Simulation summary

| crystal | symmetry | system | theory | remark | result |
|---|---|---|---|---|---|
| LuZnNO | Pmma, orthorhombic | - | DD-RSH-CAM | - | computed smallest direct gap 2.904 eV |
| TlLaO3 | P63/mmc, hexagonal | - | AM05 | - | volume 16.3 Å³ per atom |
| ZrTiCu | I4mm | - | HSE | - | computed band gap 0.00 eV |
| Rb6Cl2IBr3 | C2, monoclinic | - | GGA-PBEsol | - | volume 39.8 Å³ per atom |
| PdMo3 | Pm-3n, cubic | same cell size and shape as Nb3Pd | r²SCAN | - | mean distance to the nearest neighbour 2.664 Å; mean distance from the Mo site to its 14 nearest neighbours 3.007 Å |
| Sc2S2Se | Immm, orthorhombic | - | rev-vdW-DF2 | doubtful | hole mass (harmonic mean over directions) 0.321 m_e |
| Pb2CdMgP4 | I-4, tetragonal | - | BEEF-vdW | - | computed band gap 0.00 eV |
| TaLaBa2O6 | R-3, rhombohedral | +2.4% biaxial (10-10) strain at constant perpendicular cell length | r²SCAN+SOC | - | computed smallest direct gap 4.084 eV |
| YHf2N3 | P-3m1 | +2% uniaxial strain along [0001] | r²SCAN | without LO-TO splitting | top optical phonon 516 cm⁻¹ |
| Au6VTa | Cmmm, orthorhombic | - | BEEF-vdW | - | energy of formation 0.08 eV per atom |
| zincblende SiGe | F-43m, cubic | uniaxial strain ε = +1% along [110] | rSCAN | - | computed smallest direct gap 1.937 eV |
| Zn2AuAgZr2 | P-6m2, hexagonal | - | PET-MAD-S 1.6 (machine-learned potential) | without LO-TO splitting | top optical phonon 214 cm⁻¹ |